1. Ba2GdMoO6 (space group C2/m): r²SCAN+U stiffness matrix element C44 51.2 GPa, stiffness matrix element C55 55.5 GPa, stiffness matrix element C66 42.8 GPa, stiffness matrix element C15 -7.0 GPa, stiffness matrix element C25 1.8 GPa, stiffness matrix element C35 6.4 GPa
2. K2NiVS4 (space group Fddd): r²SCAN+rVV10 S 3p orbital occupancy per atom 4.8, centre of gravity of the occupied S 3p states with respect to the top of the valence band -3.23 eV
3. Sc8IrAl2 (space group Immm), 193Ir Mössbauer spectrum: r2SCAN meta-GGA Ir Mössbauer isomer shift with respect to iridium metal 2.39 mm/s
4. Rb2LiLuSb2 (space group Ibam): r²SCAN+rVV10 V_zz(Sb) 10.0 ×10²¹ V/m², η of the EFG at Sb 0.15, Sb quadrupolar coupling magnitude 132 MHz, highest pure quadrupole resonance frequency of antimony 39.4 MHz
5. Tb5V2O12 (space group P-1): r²SCAN+U d_NN(V–O) 1.79 Å, d_NN(Tb–O) 2.28 Å
6. Ca3NiCu (space group P21/m): r2SCAN meta-GGA V/N 25.7 Å³ per atom
7. TlCdCl2F (space group P21/m): r²SCAN+rVV10 V/N 24.2 Å³ per atom
8. NiIr4 (space group R-3m): r2SCAN meta-GGA d_NN(Ni–Ir) 2.58 Å, minimum Ir–Ir interatomic distance 2.70 Å